In8S3Te12 (space group No. 15)
functional: r2SCAN+rVV10
mean Bader atomic volume of indium: 20.8 Å3
mean Bader atomic volume of tellurium: 39.9 Å3
mean Bader atomic volume of sulfur: 28.5 Å3

NbV2O6 (space group P1)
functional: r2SCAN+U
largest sphere-integrated spin magnetic moment: 1.45 μ_B

CoIrVW (space group No. 47)
functional: r²SCAN
ε2^inter(3 eV): 24
ε2^inter(5 eV): 12

CrCu2Te3 (space group No. 12)
functional: r²SCAN
calculated band gap with SOC: 0.00 eV

CGaMoV (space group No. 186)
functional: r²SCAN
plasma energy: 3.90 eV
Fermi-surface rms average of vF: 4.23 ×10⁵ m/s
ρλ: 14.3 ×10⁻¹⁶ Ω m²
minimum plasma frequency: 1.63 eV
ωp,max: 4.64 eV
ρλ along the most favorable axis: 10.3 ×10⁻¹⁶ Ω m²

La3Ir2Si3 (space group Cmcm)
functional: r²SCAN
lanthanum 5d occupation number per atom: 2.2
DOS-weighted average of E − EF over occupied La 5d states: -2.38 eV
lanthanum 4f occupation number per atom: 0.2
DOS-weighted average of E − EF over occupied La 4f states: -1.76 eV
iridium 5d occupation number per atom: 8.0
DOS-weighted average of E − EF over occupied Ir 5d states: -3.09 eV

Sc6Zn3Al (space group P21/m)
functional: r²SCAN
calculated band gap: 0.00 eV

CaTe2Y (space group No. 166)
functional: r2SCAN+rVV10
reflectivity at 450 nm: 21 %
reflectivity at 550 nm: 13 %
reflectivity at 633 nm: 10 %
reflectivity at 650 nm: 10 %

Ba2CaCuFe2F14 (space group C2/c)
functional: r2SCAN+U
ΔE to next VB (same spin): 0.00 eV
energy distance to the opposite-spin VBM: 0.84 eV

CaSnGe (space group Cmcm)
functional: r²SCAN
maximum ρλ over the transport axes: 27.9 ×10⁻¹⁶ Ω m²

Sb2Sc5Sn2 (space group No. 64)
functional: r²SCAN
PDOS(EF) of scandium 3d orbitals per eV per atom of Sc: 0.90
PDOS(EF) of tin 5s orbitals per eV per atom of Sn: 0.007
PDOS(EF) of tin 5p orbitals per eV per atom of Sn: 0.090
PDOS(EF) of antimony 5s orbitals per eV per atom of Sb: 0.004
PDOS(EF) of antimony 5p orbitals per eV per atom of Sb: 0.038

Br6In2NpTl (space group No. 146)
functional: r2SCAN+rVV10
magnetic moment per atom: 0.40 μB per atom

HgGe4I8 (space group C2/m)
functional: r2SCAN+rVV10
volume: 41.6 Å3/atom

S2SnY3 (space group No. 164)
functional: r²SCAN
Bader partial charge averaged over Y sites: 1.69 e
Bader partial charge averaged over Sn sites: -1.68 e
Bader partial charge averaged over S sites: -1.70 e

BaAgNbS4 (space group P21/m)
functional: r2SCAN+rVV10
46 component of the elastic stiffness tensor in Voigt notation: -2.4 GPa

ordered K0.5Li0.5PuO2 (space group No. 63)
functional: r2SCAN+U
volume: 15.7 Å3/atom